crystal  symmetry  system  experiment  method  remark  result
perovskite ZrLaO<sub>2</sub>N  -  600 K  -  r²SCAN  -  lattice thermal conductivity along the a axis 1.9 W/(m·K); b-axis lattice thermal conductivity 2.5 W/(m·K); lattice thermal conductivity along [001] 2.1 W/(m·K)
AlBiSe  P2<sub>1</sub>/m  600 K  -  r2SCAN+rVV10  -  phononic part of the thermal conductivity 1.4 W/(m·K); lattice thermal conductivity κ<sub>l</sub> in the absence of isotopic disorder 1.4 W/(m·K); lattice thermal conductivity at a grain size of 100 nm 1.1 W/(m·K); thermal diffusivity of the lattice 1.0 mm²/s; isochoric heat capacity Cv 1.36 MJ/(m³ K); heat-capacity-weighted mean anharmonic linewidth relative to frequency (%) 2.9
AcOBr  P4/nmm  300 K  -  r²SCAN  -  lattice thermal conductivity along the a axis 6.7 W/(m·K); b-axis lattice thermal conductivity 6.7 W/(m·K); lattice thermal conductivity along [001] 1.5 W/(m·K)
Pd<sub>3</sub>As<sub>2</sub>O<sub>8</sub>  P-1  600 K  -  r²SCAN  -  lattice thermal conductivity along the a axis 5.2 W/(m·K); b-axis lattice thermal conductivity 2.7 W/(m·K); lattice thermal conductivity along [001] 3.8 W/(m·K)
GdO2  C2/m  at 300 K  -  r²SCAN  -  lattice thermal conductivity along the a axis 13 W/(m·K); b-axis lattice thermal conductivity 13 W/(m·K); lattice thermal conductivity along [001] 10 W/(m·K)
BiYTe<sub>3</sub>  R3m  600 K  -  r2SCAN+rVV10  -  lattice thermal conductivity along the a axis 1.4 W/(m·K); b-axis lattice thermal conductivity 1.4 W/(m·K); lattice thermal conductivity along [001] 0.48 W/(m·K)
high-temperature clinoenstatite (MgSiO3)  C2/c  at 300 K  MgSiO3 (enstatite, Pbca): thermal conductivity 4.47 W/(m K) (293 K)  r²SCAN  -  phononic part of the thermal conductivity 8.4 W/(m·K); lattice thermal conductivity κ<sub>l</sub> in the absence of isotopic disorder 8.5 W/(m·K); lattice thermal conductivity at a grain size of 100 nm 5.7 W/(m·K); thermal diffusivity of the lattice 3.4 mm²/s; isochoric heat capacity Cv 2.49 MJ/(m³ K); heat-capacity-weighted mean anharmonic linewidth relative to frequency (%) 1.5
Sr<sub>2</sub>GeO<sub>4</sub>  Fddd  600 K  -  r²SCAN  -  lattice thermal conductivity along the a axis 2.4 W/(m·K); b-axis lattice thermal conductivity 2.9 W/(m·K); lattice thermal conductivity along [001] 2.5 W/(m·K)
Cr<sub>2</sub>F<sub>5</sub>  C2/c  300 K  -  r2SCAN+U  -  phononic part of the thermal conductivity 4.0 W/(m·K); lattice thermal conductivity κ<sub>l</sub> in the absence of isotopic disorder 4.0 W/(m·K); lattice thermal conductivity at a grain size of 100 nm 3.5 W/(m·K); thermal diffusivity of the lattice 1.5 mm²/s; isochoric heat capacity Cv 2.65 MJ/(m³ K); heat-capacity-weighted mean anharmonic linewidth relative to frequency (%) 3.3
SnIn<sub>2</sub>ZnAs<sub>4</sub>  I-42m  600 K  -  r2SCAN+rVV10  -  lattice thermal conductivity along the a axis 7.2 W/(m·K); b-axis lattice thermal conductivity 7.2 W/(m·K); lattice thermal conductivity along [001] 7.4 W/(m·K)
ordered CuAlSe<sub>0.5</sub>S<sub>1.5</sub>  C2  300 K  -  r²SCAN  -  lattice thermal conductivity along the a axis 6.2 W/(m·K); b-axis lattice thermal conductivity 5.7 W/(m·K); lattice thermal conductivity along [001] 6.1 W/(m·K)
VO<sub>2</sub>  I4/m  600 K  -  r2SCAN+U  -  phononic part of the thermal conductivity 5.7 W/(m·K); lattice thermal conductivity κ<sub>l</sub> in the absence of isotopic disorder 5.7 W/(m·K); lattice thermal conductivity at a grain size of 100 nm 4.1 W/(m·K); thermal diffusivity of the lattice 1.8 mm²/s; isochoric heat capacity Cv 3.14 MJ/(m³ K); heat-capacity-weighted mean anharmonic linewidth relative to frequency (%) 5.0
ordered MoSe<sub>1.5</sub>S<sub>0.5</sub>  P-6m2  300 K  -  r2SCAN+rVV10  -  phononic part of the thermal conductivity 41 W/(m·K); lattice thermal conductivity κ<sub>l</sub> in the absence of isotopic disorder 46 W/(m·K); lattice thermal conductivity at a grain size of 100 nm 17 W/(m·K); thermal diffusivity of the lattice 22 mm²/s; isochoric heat capacity Cv 1.86 MJ/(m³ K); heat-capacity-weighted mean anharmonic linewidth relative to frequency (%) 0.27
CaAlH5  P21/c  at 300 K  -  r²SCAN  -  lattice thermal conductivity along the a axis 5.3 W/(m·K); b-axis lattice thermal conductivity 5.0 W/(m·K); lattice thermal conductivity along [001] 6.2 W/(m·K)
Mn<sub>2</sub>BaAsP  I4mm  300 K  -  r²SCAN  -  lattice thermal conductivity along the a axis 5.3 W/(m·K); b-axis lattice thermal conductivity 5.3 W/(m·K); lattice thermal conductivity along [001] 2.7 W/(m·K)
TiBa<sub>2</sub>Se<sub>4</sub>  P2<sub>1</sub>/m  600 K  -  r2SCAN+rVV10  -  lattice thermal conductivity along the a axis 0.45 W/(m·K); b-axis lattice thermal conductivity 0.44 W/(m·K); lattice thermal conductivity along [001] 0.55 W/(m·K)
SrAcAl3O7  Cmm2  at 300 K  -  r²SCAN  -  phononic part of the thermal conductivity 3.8 W/(m·K); lattice thermal conductivity κ<sub>l</sub> in the absence of isotopic disorder 3.8 W/(m·K); lattice thermal conductivity at a grain size of 100 nm 2.5 W/(m·K); thermal diffusivity of the lattice 1.8 mm²/s; isochoric heat capacity Cv 2.13 MJ/(m³ K); heat-capacity-weighted mean anharmonic linewidth relative to frequency (%) 2.0
W<sub>2</sub>CrTe<sub>2</sub>Se<sub>4</sub>  Pc  300 K  -  r2SCAN+rVV10  metallic, and in good metals electrons carry most of the heat; the lattice part leaves out scattering by electrons, so may be too high  phononic part of the thermal conductivity 22 W/(m·K); lattice thermal conductivity κ<sub>l</sub> in the absence of isotopic disorder 23 W/(m·K); lattice thermal conductivity at a grain size of 100 nm 10 W/(m·K); thermal diffusivity of the lattice 12 mm²/s; isochoric heat capacity Cv 1.75 MJ/(m³ K); heat-capacity-weighted mean anharmonic linewidth relative to frequency (%) 0.59
Ho<sub>2</sub>Se<sub>3</sub>  Fddd  300 K  -  r2SCAN+rVV10  -  lattice thermal conductivity along the a axis 2.9 W/(m·K); b-axis lattice thermal conductivity 2.8 W/(m·K); lattice thermal conductivity along [001] 2.8 W/(m·K)
Sm3NiAlS7  P63  at 300 K  -  r²SCAN  -  phononic part of the thermal conductivity 1.8 W/(m·K); lattice thermal conductivity κ<sub>l</sub> in the absence of isotopic disorder 1.8 W/(m·K); lattice thermal conductivity at a grain size of 100 nm 1.3 W/(m·K); thermal diffusivity of the lattice 1.0 mm²/s; isochoric heat capacity Cv 1.77 MJ/(m³ K); heat-capacity-weighted mean anharmonic linewidth relative to frequency (%) 2.0
RbHoS2  R-3m  at 300 K  -  r2SCAN+rVV10  -  lattice thermal conductivity along the a axis 5.6 W/(m·K); b-axis lattice thermal conductivity 5.6 W/(m·K); lattice thermal conductivity along [001] 3.1 W/(m·K)
Gd2HfO5  Pnma  at 300 K  -  r²SCAN  -  lattice thermal conductivity along the a axis 4.4 W/(m·K); b-axis lattice thermal conductivity 9.1 W/(m·K); lattice thermal conductivity along [001] 4.7 W/(m·K)
V<sub>2</sub>O<sub>3</sub>F  Imma  600 K  -  r2SCAN+U  -  phononic part of the thermal conductivity 7.4 W/(m·K); lattice thermal conductivity κ<sub>l</sub> in the absence of isotopic disorder 7.4 W/(m·K); lattice thermal conductivity at a grain size of 100 nm 6.0 W/(m·K); thermal diffusivity of the lattice 2.0 mm²/s; isochoric heat capacity Cv 3.65 MJ/(m³ K); heat-capacity-weighted mean anharmonic linewidth relative to frequency (%) 2.6
BaUO4  Pbcm  at 600 K  -  r²SCAN  -  lattice thermal conductivity along the a axis 1.2 W/(m·K); b-axis lattice thermal conductivity 1.7 W/(m·K); lattice thermal conductivity along [001] 1.9 W/(m·K)